{"compound": "ErTa3C4", "space_group": "Cmmm", "method": "DFT-r2SCAN", "density [g/cm3]": 13.25, "formation energy with respect to competing phases [meV/atom]": 3, "DOS at the Fermi level [per eV per atom]": 0.27}
{"compound": "Sr2Ni9Sb", "space_group": "#65", "method": "DFT-r2SCAN", "volume [Å^3/atom]": 15.0}
{"compound": "Tb6Ni2Ga", "space_group": "#71", "method": "DFT-r2SCAN", "shear modulus [GPa]": 23, "Young modulus [GPa]": 62}
{"compound": "MnP-type NiSi", "space_group": "Pnma", "method": "r2SCAN+rVV10", "magnetization M [μ_B/atom]": 0.00}